Computed values

Within r2SCAN+rVV10 shifted to the HSE06 gap, triclinic P2 Se7 (No. 2) is found to have an index of refraction at 589 nm for light polarized 24° from the c-axis of 2.97, a refractive index for 589 nm light polarised at an angle of 28° to the a-axis of 3.54 and a 589 nm refractive index along an indicatrix axis inclined at 8° to b of 4.49.
monoclinic Fe1 Hf1 Nb1 Si2 (No. 12) was studied in DFT (r2SCAN), where its resistivity–mean free path product along the worst axis equals 38.0 ×10⁻¹⁶ Ω m².
Within DFT (r2SCAN), orthorhombic Cr1 La1 Mg2 N4 (No. 31) is found to have a calculated smallest direct gap of 0.31 eV.
Within r2SCAN+rVV10, CuOF2 (C2/m) is found to have a bulk elastic modulus of 29 GPa.